First-principles data

According to HSE06 hybrid DFT, CdMnIn₂F₆ (Fm3̄m) (remark: not the ground state; without LO-TO splitting) has a highest optical phonon frequency at Γ of 470 cm⁻¹.
At the DD-r²SCANH level, Pb<sub>2</sub>STe (#122) shows a computed direct gap E<sub>g</sub>,dir of 1.308 eV.
At the DFT (PBEsol) level, Mg2Zn2SeTe3 (Cm) (on the lattice of Mg2Zn2STe3) shows a softest optical mode frequency at q = 0 (negative if unstable) of 33.52 cm⁻¹, an average ε<sub>∞</sub> of 6.926 and a directionally averaged long-wavelength refractive index of 2.632.
At the r2SCAN meta-GGA level, CsLiNiF<sub>6</sub> (#149) (on the lattice of CsLiPdF6) shows a computed energy band gap of 2.50 eV.
According to HSE03+SOC, Ba<sub>2</sub>Ni<sub>2</sub>SnSbGe<sub>4</sub> (#38) (on the lattice of Ba2Pt2SnSbGe4) has a density of states within about 0.2 eV of the Fermi energy of 0.338 states/eV per atom.
At the DFT (PBEsol) level, Mg<sub>2</sub>GaAsN<sub>4</sub> (#31) shows a volume per atom of 11.8 Å3/atom.
At the MACE-MPA-0 (machine-learned potential) level, Ca<sub>2</sub>Pd<sub>3</sub>Ag (#166) shows a formation energy from the elements of -0.63 eV per atom.
At the r2SCAN meta-GGA level, Au4AgSn3 (Pmm2) (+2% uniaxial strain along [001]) (remark: without LO-TO splitting) shows a highest optical phonon frequency at Γ of 169 cm⁻¹.
According to r2SCAN meta-GGA, BaCaAu2Zn2 (C2/m) has a computed energy band gap of 0.00 eV.
As measured, unstrained SiC (zincblende, F-43m) has a refractive index of 2.6. At the HSE06+BSE level, 3C-SiC (F-43m) (-0.5% biaxial strain in the (111) plane) shows a n(589 nm) with excitonic effects of 2.747.
According to PET-OMat-S (machine-learned potential), Ge<sub>5</sub>S<sub>4</sub>Te (#166) has a bulk modulus K of 57 GPa.
At the r2SCAN meta-GGA level, Pb<sub>5</sub>S<sub>4</sub>Se (#139) shows a formation energy from the elements of -0.68 eV per atom.